| formula | symmetry | case | method | calculated bandgap [eV] | observed |
|---|---|---|---|---|---|
| BaAl₂P₂ | P6₃/mmc | (11-20) surface, 4.0 Å slab | PBE | 0.93 | - |
| Sn₂SiGeO₈ | Cmmm | - | HSE06@PBE | 3.28 | - |
| ThCu₂ | P6/mmm | (10-11) surface, 10.1 Å slab | optB86b-vdW | 0.00 | - |
| 2H-niobium disulfide | - | 2D form, 4-layer-thick film | optB88-vdW | 0.00 | bulk NbS2 (2H, P63/mmc): band gap 0 eV (a metal, no gap) |
| Sc₃Cu₂AuSi₃ | Amm2 | - | r2SCAN | 0.00 | - |
| GaAl₃B₂As₆ | Cm | - | HSE03 | 0.86 | - |
| In2Ga2ScAlN6 | P1 | - | GW (G0W0 from PBE) | 2.99 | - |
| SiO₂ (silica) | - | (0001) surface slab, ca. 7 Å thick, outermost oxygen exchanged for sulfur | LAK | 3.47 | - |